{"formula": "Y6Co13Cu5", "sg": "R-3m, no. 166", "xc": "PBEsol", "formation enthalpy [eV per atom]": -0.17}
{"formula": "Mn2CrSbS6", "sg": "C2/c, no. 15", "xc": "r²SCAN+rVV10", "formation enthalpy [eV per atom]": -0.78}